Calculated properties

Co₆Nb₂Ta₅(10-11) (No. 166), 12.6 Å film by DFT (r2SCAN) → electronic density of states near the Fermi level (within about 0.2 eV) 1.141 states/eV per atom